Within r2SCAN meta-GGA, (111) cleavage with Bi replacing Si atoms at the fracture plane in silicon [Fd-3m, #227] (Bi areal density 1.95 nm⁻², i.e. 1 per 4 in-plane primitive cells, uncharged cell, interlayer spacing 2.36 Å at the cut) is found to have a decohesion stress at 0.25 Å opening without atomic relaxation of 14.8 GPa, a decohesion stress at 0.45 Å opening without atomic relaxation of 18.3 GPa, a decohesion stress at 0.56 Å opening without atomic relaxation of 18.6 GPa, a decohesion stress at 0.65 Å opening without atomic relaxation of 18.4 GPa, a decohesion stress at 0.9 Å opening without atomic relaxation of 16.7 GPa and a decohesion stress at 1.4 Å opening without atomic relaxation of 11.5 GPa.